Computed values

1. Pb2SSe (space group Pmm2), at 1.5 GPa: r2SCAN+rVV10 (remark: doubtful: it includes the strain energy of another functional's geometry) enthalpy relative to the P4/nmm phase 3.81 meV atom⁻¹
2. NiZr (space group P4/mmm, #123), pressurized to 7.5 GPa: PET-MAD-S 1.6 (machine-learned potential) enthalpy relative to the P4/nmm phase -79.33 meV atom⁻¹